Calculated properties

Calculations on silicon nitride (Si3N4) (space group No. 159) (α-Si3N4-type structure, in tension along [2-1-10], other stresses relaxed) with DFT-PBEsol yield a true tensile stress at 15% strain of 43.3 GPa, a true tensile stress at 17.5% strain of 47.3 GPa, a true tensile stress at 18.1% strain of 47.2 GPa, a true tensile stress at 18.8% strain of 46.2 GPa, a true tensile stress at 19.1% strain of 45.6 GPa and a true tensile stress at 20% strain of 25.9 GPa. With DFT-PBEsol, we obtain for TiAl3 (space group I4/mmm) (D022 structure, in tension along [110], other stresses relaxed) a true tensile stress at 1% strain of 2.58 GPa, a true tensile stress at 2.5% strain of 6.02 GPa, a true tensile stress at 5% strain of 10.7 GPa, a true tensile stress at 7.5% strain of 14.4 GPa, a true tensile stress at 10% strain of 17.1 GPa and a true tensile stress at 12.5% strain of 18.8 GPa. Calculations on gallia (Ga2O3) (space group No. 167) (corundum-type structure, in tension along [2-1-10], other stresses relaxed) with RPBE (remark: past the first instability in r2SCAN) yield a true tensile stress at 11.2% strain of 17.4 GPa, a true tensile stress at 11.9% strain of 16.9 GPa and a true tensile stress at 12.5% strain of 15.9 GPa. Calculations on an ordered substitutional alloy with Se occupying 1/16 of the Ge sites in germanium (Ge) (space group No. 227) (neutral Ge15Se cell of symmetry F-43m, in tension along [111], other stresses relaxed) with DFT-r2SCAN yield a true tensile stress at 15% strain of 9.77 GPa, a true tensile stress at 16.2% strain of 10.1 GPa, a true tensile stress at 17.5% strain of 10.2 GPa, a true tensile stress at 20% strain of 10.1 GPa and a true tensile stress at 22.5% strain of 8.78 GPa. Calculations on dimolybdenum carbide (Mo2C) (space group No. 60) (ζ-Fe2N-type structure, axes a < c < b, in tension along [010], other stresses relaxed) with DFT-PBEsol yield a true tensile stress at 1% strain of 3.94 GPa, a true tensile stress at 2.5% strain of 9.50 GPa, a true tensile stress at 5% strain of 17.7 GPa, a true tensile stress at 7.5% strain of 24.5 GPa and a true tensile stress at 10% strain of 30.0 GPa. Calculations on NaCl (space group Fm-3m) (in tension along [100], other stresses relaxed) with DFT-PBEsol (remark: past the first instability in r2SCAN) yield a true tensile stress at 10.6% strain of 2.67 GPa, a true tensile stress at 11.2% strain of 2.71 GPa, a true tensile stress at 11.9% strain of 2.74 GPa, a true tensile stress at 12.5% strain of 2.78 GPa, a true tensile stress at 13.1% strain of 2.80 GPa and a true tensile stress at 13.8% strain of 2.82 GPa. With RPBE, we obtain for hafnium mononitride (HfN) (space group No. 225) (in tension along [110], other stresses relaxed) a true tensile stress at 1% strain of 3.33 GPa, a true tensile stress at 2.5% strain of 7.96 GPa, a true tensile stress at 5% strain of 14.9 GPa, a true tensile stress at 7.5% strain of 21.1 GPa, a true tensile stress at 10% strain of 26.4 GPa and a true tensile stress at 12.5% strain of 30.9 GPa. With DFT-PBEsol, we obtain for BZO (BaZrO3) (space group No. 221) (cubic perovskite structure, in tension along [100], other stresses relaxed) (remark: past the first instability in r2SCAN) a true tensile stress at 5% strain of 11.3 GPa, a true tensile stress at 7.5% strain of 14.9 GPa, a true tensile stress at 10% strain of 17.6 GPa, a true tensile stress at 12.5% strain of 19.5 GPa, a true tensile stress at 15% strain of 20.8 GPa and a true tensile stress at 17.5% strain of 21.5 GPa. With DFT-r2SCAN, we obtain for silicon carbide (SiC) (space group No. 186) (wurtzite structure, in tension along [2-1-10], other stresses relaxed) a true tensile stress at 1% strain of 4.98 GPa, a true tensile stress at 2.5% strain of 12.0 GPa, a true tensile stress at 5% strain of 22.5 GPa, a true tensile stress at 7.5% strain of 31.6 GPa, a true tensile stress at 10% strain of 39.3 GPa and a true tensile stress at 12.5% strain of 45.7 GPa. Calculations on calcia (CaO) (space group No. 225) (in tension along [111], other stresses relaxed) with DFT-PBEsol (remark: past the first instability in r2SCAN) yield a true tensile stress at 20% strain of 38.1 GPa, a true tensile stress at 22.5% strain of 41.6 GPa, a true tensile stress at 25% strain of 44.7 GPa, a true tensile stress at 27.5% strain of 47.2 GPa, a true tensile stress at 30% strain of 49.3 GPa and a true tensile stress at 32.5% strain of 51.0 GPa. Calculations on MgAl2O4 (space group Fd-3m) (spinel structure, in tension along [110], other stresses relaxed) with RPBE (remark: past the first instability in r2SCAN) yield a true tensile stress at 17.5% strain of 22.6 GPa, a true tensile stress at 20% strain of 23.4 GPa, a true tensile stress at 22.5% strain of 24.4 GPa, a true tensile stress at 25% strain of 25.1 GPa, a true tensile stress at 27.5% strain of 25.9 GPa and a true tensile stress at 30% strain of 26.1 GPa. Calculations on niobium trialuminide (NbAl3) (space group No. 139) (D022 structure, in uniaxial strain normal to (001), lateral lattice held) with RPBE yield a true tensile stress at 1.2% strain of 3.03 GPa, a true tensile stress at 3% strain of 7.21 GPa, a true tensile stress at 6% strain of 13.2 GPa, a true tensile stress at 9% strain of 18.1 GPa, a true tensile stress at 12% strain of 21.9 GPa and a true tensile stress at 15% strain of 24.7 GPa. Calculations on NbN (space group Fm-3m) (under a constant hydrostatic pressure of 4 GPa, in tension along [111], other stresses relaxed, stress and strain counted from the hydrostatic state) with DFT-r2SCAN (remark: in r2SCAN the structure is unstable, or nearly so, even before it's strained) yield a true tensile stress at 15% strain of 25.9 GPa, a true tensile stress at 17.5% strain of 33.2 GPa, a true tensile stress at 20% strain of 41.4 GPa, a true tensile stress at 22.5% strain of 50.0 GPa, a true tensile stress at 25% strain of 58.7 GPa and a true tensile stress at 27.5% strain of 66.8 GPa. Calculations on trinickel silicide (Ni3Si) (space group No. 221) (L12 structure, in tension along [111], other stresses relaxed) with DFT-r2SCAN yield a true tensile stress at 1% strain of 3.66 GPa, a true tensile stress at 2.5% strain of 8.67 GPa, a true tensile stress at 5% strain of 16.0 GPa and a true tensile stress at 7.5% strain of 21.8 GPa. Calculations on an ordered alloy with Cd on 1 of 16 Mo sites in Mo (space group Im-3m) (neutral Mo15Cd cell of symmetry Pm-3m, in tension along [100], other stresses relaxed) with DFT-PBEsol yield a true tensile stress at 12.5% strain of 22.0 GPa and a true tensile stress at 15% strain of 20.7 GPa. Calculations on an ordered alloy with Be on 1 of 8 In sites in InP (space group F-43m) (neutral In7BeP8 cell of symmetry F-43m, in tension along [111], other stresses relaxed) with RPBE yield a true tensile stress at 20% strain of 7.35 GPa. With DFT-r2SCAN, we obtain for zirconium oxide (ZrO2) (space group No. 137) (tetragonal structure, in tension along [110], other stresses relaxed) (remark: past the first instability in r2SCAN) a true tensile stress at 5% strain of 20.2 GPa, a true tensile stress at 7.5% strain of 29.1 GPa, a true tensile stress at 10% strain of 37.2 GPa, a true tensile stress at 12.5% strain of 44.9 GPa, a true tensile stress at 15% strain of 51.9 GPa and a true tensile stress at 17.5% strain of 58.3 GPa. Calculations on WC (space group P-6m2) (WC-type structure, under a constant hydrostatic tension of 2 GPa, in tension along [0001], other stresses relaxed, stress and strain counted from the hydrostatic state) with RPBE yield a true tensile stress at 1% strain of 8.25 GPa, a true tensile stress at 2.5% strain of 19.9 GPa, a true tensile stress at 5% strain of 37.2 GPa, a true tensile stress at 7.5% strain of 51.9 GPa and a true tensile stress at 10% strain of 64.4 GPa. Calculations on Pd2Al3 (space group P-3m1) (D513 structure, in tension along [2-1-10], other stresses relaxed) with DFT-PBEsol (remark: past the first instability in r2SCAN) yield a true tensile stress at 15% strain of 19.2 GPa, a true tensile stress at 17.5% strain of 20.2 GPa, a true tensile stress at 20% strain of 20.7 GPa, a true tensile stress at 22.5% strain of 20.8 GPa, a true tensile stress at 25% strain of 20.6 GPa and a true tensile stress at 27.5% strain of 20.2 GPa. Calculations on VN (space group Fm-3m) (in tension along [110], other stresses relaxed) with RPBE (remark: in r2SCAN the structure is unstable, or nearly so, even before it's strained) yield a true tensile stress at 15% strain of 29.6 GPa, a true tensile stress at 17.5% strain of 34.1 GPa, a true tensile stress at 20% strain of 38.0 GPa, a true tensile stress at 22.5% strain of 41.0 GPa, a true tensile stress at 25% strain of 43.4 GPa and a true tensile stress at 27.5% strain of 45.1 GPa. Calculations on CuZn (space group No. 221) (in tension along [111], other stresses relaxed) with DFT-PBEsol (remark: past the first instability in r2SCAN) yield a true tensile stress at 20% strain of 15.6 GPa. Calculations on cobalt (Co) (space group No. 194) (in uniaxial strain normal to (0001), lateral lattice held) with DFT-r2SCAN (remark: past the first instability in PBEsol) yield a true tensile stress at 12% strain of 28.5 GPa, a true tensile stress at 15% strain of 31.1 GPa, a true tensile stress at 18% strain of 32.6 GPa, a true tensile stress at 21% strain of 34.3 GPa, a true tensile stress at 24% strain of 35.7 GPa and a true tensile stress at 27% strain of 36.7 GPa. Calculations on tungsten (W) (space group No. 223) (A15 structure, in tension along [110], other stresses relaxed) with DFT-r2SCAN yield a true tensile stress at 1% strain of 3.23 GPa, a true tensile stress at 2.5% strain of 7.77 GPa, a true tensile stress at 5% strain of 14.5 GPa, a true tensile stress at 7.5% strain of 20.6 GPa, a true tensile stress at 10% strain of 26.0 GPa and a true tensile stress at 12.5% strain of 30.4 GPa. Calculations on platinum (Pt) (space group No. 225) (in tension along [111], other stresses relaxed) with RPBE (remark: sensitive to the electronic smearing; past the first instability in r2SCAN) yield a true tensile stress at 5% strain of 6.99 GPa, a true tensile stress at 7.5% strain of 10.4 GPa, a true tensile stress at 10% strain of 13.3 GPa, a true tensile stress at 12.5% strain of 15.8 GPa, a true tensile stress at 15% strain of 17.7 GPa and a true tensile stress at 17.5% strain of 19.1 GPa. Calculations on aluminium phosphide (AlP) (space group No. 216) (in tension along [100], other stresses relaxed) with RPBE yield a true tensile stress at 30% strain of 28.1 GPa. Calculations on an ordered substitutional alloy with Sb occupying 1/16 of the Cu sites in copper (Cu) (space group No. 225) (neutral Cu15Sb cell of symmetry Im-3m, in tension along [110], other stresses relaxed) with DFT-r2SCAN yield a true tensile stress at 8.8% strain of 3.86 GPa and a true tensile stress at 10% strain of 3.28 GPa. With DFT-PBEsol, we obtain for InAs (space group F-43m) (under a constant hydrostatic pressure of 4 GPa, in tension along [111], other stresses relaxed, stress and strain counted from the hydrostatic state) a true tensile stress at 30% strain of 14.5 GPa. With DFT-r2SCAN, we obtain for ruthenium oxide (RuO2) (space group No. 136) (rutile-type structure, in tension along [001], other stresses relaxed) (remark: past the first instability in r2SCAN) a true tensile stress at 25% strain of 52.7 GPa. Calculations on an ordered alloy with V on 1 of 8 Ti sites in TiN (space group Fm-3m) (neutral Ti7VN8 cell of symmetry Fm-3m, in tension along [100], other stresses relaxed) with DFT-r2SCAN yield a true tensile stress at 15% strain of 34.0 GPa, a true tensile stress at 17.5% strain of 33.4 GPa and a true tensile stress at 20% strain of 32.2 GPa. Calculations on pentamolybdenum trisilicide (Mo5Si3) (space group No. 140) (W5Si3-type structure, in tension along [100], other stresses relaxed) with DFT-PBEsol yield a true tensile stress at 15% strain of 25.3 GPa, a true tensile stress at 17.5% strain of 26.0 GPa, a true tensile stress at 20% strain of 25.9 GPa and a true tensile stress at 22.5% strain of 25.3 GPa. With DFT-r2SCAN, we obtain for zirconium mononitride (ZrN) (space group No. 225) (in tension along [211], other stresses relaxed) a true tensile stress at 1% strain of 3.54 GPa, a true tensile stress at 2.5% strain of 8.72 GPa, a true tensile stress at 5% strain of 16.8 GPa, a true tensile stress at 7.5% strain of 23.8 GPa, a true tensile stress at 10% strain of 29.4 GPa and a true tensile stress at 12.5% strain of 33.0 GPa. With rev-vdW-DF2, we obtain for molybdenum(IV) sulfide (MoS2) (space group No. 194) (2H polytype, in tension along [10-10], other stresses relaxed) a true tensile stress at 1% strain of 2.02 GPa, a true tensile stress at 2.5% strain of 4.82 GPa, a true tensile stress at 5% strain of 9.02 GPa, a true tensile stress at 7.5% strain of 12.6 GPa, a true tensile stress at 10% strain of 15.7 GPa and a true tensile stress at 12.5% strain of 18.3 GPa.